Simulation summary

Within GGA-PBEsol, O incorporated on the N sublattice (next to 1 Li, 1 Nb and 4 Sc) in Li1 N4 Nb1 Sc2 (space group Fmm2, No. 42) (1-in-16 replacement) is found to have a computed widest DOS gap near the Fermi level E_F of 0.406 eV and a computed HOMO-LUMO gap of 0.000 eV.
Neutral antisite Sn on the Ag sublattice in Ag2 Pd9 Sn1 (space group P4/mmm, No. 123) (supercell of 24 atoms) was studied in r2SCAN+SOC, where its electronic density of states near the Fermi level (within about 0.4 eV) equals 0.744 states/eV per atom.
Within GGA-PBEsol, Cd1 Cu2 Nd2 (space group Cmmm, No. 65) is found to have an electronic density of states near the Fermi level (within about 0.2 eV) of 2.689 states/eV per atom, a spin polarization near the Fermi level of 77.91 % and a highest spin magnetic moment among all atomic sites of 3.337 Bohr magnetons.
Within PET-MAD-S 1.6 (machine-learned potential), neutral interstitial Lu in Lu1 Pt2 Si2 (space group P4/nmm, No. 129) (vs. pure elements, 30 atoms/cell) is found to have an E_f of 3.05 eV.
Within HSEsol, an α-RuP₄(010) slab (space group P2₁/c, No. 14) (thickness t = 7.0 Å) is found to have a valence band maximum below the vacuum level of 5.59 eV.
Within r²SCAN, the (010) surface of Ti3Nb (space group Amm2) (6.3 Å film) is found to have a surface energy σ of 2.01 J/m^2.
a Ge2 Sc2 Se5(010) slab (space group Cm, No. 8) (thickness t = 8.2 Å) was studied in HSE, where its computed minimum direct energy gap equals 2.221 eV.
Hg substituting for Zn in CaZnIn5 (space group P4/mmm) (1 in 4) was studied in WC (remark: doubtful: it includes the strain energy of another functional's geometry), where its ΔE_sub equals -0.21 eV.
Within HISS, a Se1 Te2 Y3(110) slab (space group I4/mmm, No. 139) (thickness t = 11.8 Å) is found to have an electronic density of states near the Fermi level (within about 0.2 eV) of 0.382 states/eV per atom.
Within r²SCAN, a Ca1 Ge2 In2(112̄0) slab (space group P3̄m1, No. 164) (thickness t = 4.4 Å) is found to have an EA of 3.89 eV.
a Te1 Ti2(100) slab (space group I4/mmm, No. 139) (thickness t = 8.7 Å) was studied in r2SCAN+SOC, where its computed VBM–CBM gap equals 0.00 eV.
Cu incorporated on the Au sublattice (site 2 of 4) in Au9 Pd1 Pt2 (space group P4/mmm, No. 123) (1-in-18 replacement) was studied in r²SCAN, where its unit-cell parameter a equals 4.059 Å, its c-axis lattice parameter equals 12.13 Å, its mean distance between the dopant and its 12 nearest neighbours equals 2.828 Å and its relative variation of the volume per atom equals -1.254 %.